{"formula": "ThNi2B2C", "sg": "I4/mmm", "xc": "r2SCAN", "plasma energy [eV]": 5.3, "root mean square Fermi speed [×10⁶ m/s]": 0.48, "states of both spins at Fermi level [per eV per atom]": 0.54, "electron phonon coupling lambda": 0.78, "transport electron phonon coupling": 0.83, "phonon energy below which half of the transport coupling lies [meV]": 19}
{"formula": "Y4GaGe3", "sg": "Pmm2, no. 25", "xc": "r2SCAN", "plasma energy [eV]": 3.5, "root mean square Fermi speed [×10⁶ m/s]": 0.46, "states of both spins at Fermi level [per eV per atom]": 0.52, "electron phonon coupling lambda": 0.31, "transport electron phonon coupling": 0.36, "phonon energy below which half of the transport coupling lies [meV]": 17}